Calculated properties

According to r²SCAN+rVV10, BiSbPo (space group P3m1) has a density of 8.98 g/cm³, an energy above competing phases of 102 meV/atom, a cohesive energy of 2.59 eV/atom and a states at Fermi level of 0.64 per eV per atom.
At the r²SCAN, from the optical spectrum level, Nb2O3N (space group Imm2) shows a plasma energy of the free electrons of 3.06 eV.